Calculated properties

Al3Co2Fe in No. 123, (101) face, film 5.4 angstroms in thickness by PET-OMat-S (machine-learned potential) -> surface energy 2.4 J/m²
Rh3La2Ge in No. 194, (10-10) face, film 4.9 angstroms in thickness by GGA-PBEsol -> surface energy 1.4 J/m²
NiPt2Co in No. 166, (11-20) face, film 6.7 angstroms in thickness by EAM (force field) -> surface energy 2.6 J/m²
Ru4CaGe6 in No. 121, (100) face, film 9.7 angstroms in thickness by MACE-MPA-0 (machine-learned potential) -> surface energy 1.6 J/m²
La3Pd2CuIn3 in P-62m, (10-10) surface, 6.6 Å film by GGA-PBEsol -> surface energy 1.2 J/m²
perovskite YGaO3 in Pnma, (001) surface, 10.5 Å film by PET-OMAD-S (machine-learned potential) -> surface energy 1.4 J/m²
SrAuP in Immm, (100) surface, 8.6 Å film by optB88-vdW (remark: doubtful: it includes the strain energy of another functional's geometry) -> surface energy 1.1 J/m²
BaCaC2O6 in P21/m, (010) surface, 7.8 Å film by HISS (remark: doubtful: it includes the strain energy of another functional's geometry) -> surface energy 0.8 J/m²
Co2ZnAl3 in P4/mmm, (101) surface, 10.9 Å film by r²SCAN -> surface energy 2.0 J/m²
Pt6Y2P in No. 166, (10-11) face, film 14.0 angstroms in thickness by HSE (remark: doubtful: it includes the strain energy of another functional's geometry) -> surface energy 1.4 J/m²
AgPdV2S4 in No. 164, (11-20) face, film 6.2 angstroms in thickness by r2SCAN+rVV10 (remark: doubtful: it includes the strain energy of another functional's geometry) -> surface energy 1.3 J/m²
PdPt2Ge4 in No. 166, (11-20) face, film 9.9 angstroms in thickness by SevenNet-0 (machine-learned potential) -> surface energy 0.6 J/m²